First-principles data

Crystal; Space group; Case; Theory; Computed band gap [eV]; experiment
ZnAs2F12; P-1; 3 GPa; HSE06+D3(BJ); 6.97; -
MoO2; Pa-3; -; HSEsol; 0.00; -
FeOCl (ferric oxychloride); P2/c; -; HSE06; 3.00; FeOCl (Pmmn): band gap 1.9 eV
CoRh3Sb4P4; P1; on the lattice of CoRh3As4P4; HSE06; 0.58; -
BaSr2CdSb2O; I4mm; -; PBEsol; 0.00; -
HgInSbSe; R3m; same cell size and shape as CdInSbSe; rMS-RPBEl; 0.00; -
Y2Ga4ScAlN8; Amm2; -2% uniaxial strain along [001]; PBEsol; 1.47; -
TaMo2S5Te; P3m1; -; HSE06+D3(BJ); 0.00; -
SrZrO3 (SZO); R-3; -; DD-RSH-CAM; 7.61; -
MnCoCdSi; P4mm; (100) biaxial strain, ε = +3.6%; PBEsol; 0.00; -
Be4FeSn; F-43m; -; LDA; 0.00; -
C4H7I2NSe2; Cc; same cell size and shape as C4H7I2NS2; DD-r2SCANH+SOC; 3.68; -